OH⁻-induced Si–Si cleavage of SiH(SiH3)F-SiH3 in water (cluster model for Si) (with 3 extra explicit water molecules and 1 M etchant, via an associative route) was studied in ωB97M-V/SMD//B3LYP-D4 (remark: this method missed its lab check; rough, as its top isn't a saddle), where its gas-phase electronic part of the Gibbs energy barrier at 25 °C equals -46.5 kJ/mol, its continuum solvation part of the Gibbs energy barrier at 25 °C equals 17.3 kJ/mol, its zero-point part of the Gibbs energy barrier at 25 °C equals 10.7 kJ/mol, its thermal enthalpy part of the Gibbs energy barrier at 25 °C equals -1.0 kJ/mol and its entropic (-TΔS) part of the Gibbs energy barrier at 25 °C equals 53.8 kJ/mol.